According to HSE06, LaIr (R-3m) has a lowest optical phonon at the zone centre (negative if imaginary) of 57.09 cm⁻¹.
According to LDA, CdZn4Te5 (R3m) has a mean electron mass of 0.08 electron masses.